Computed values

Within GGA-PBEsol, Ga2SSe2 (space group Cc) is found to have an energy of formation of -0.6 eV/atom.
HfIrFeB2 (space group I-4m2) was studied in r2SCAN+rVV10, where its energy of formation equals -0.6 eV/atom.
Within r2SCAN meta-GGA, KTi2PbO6 (space group C2/c) is found to have an energy of formation of -2.5 eV/atom.
Within PET-OMat-S (machine-learned potential), Nb4ZnSnC2 (space group P-6m2) is found to have an energy of formation of -0.4 eV/atom.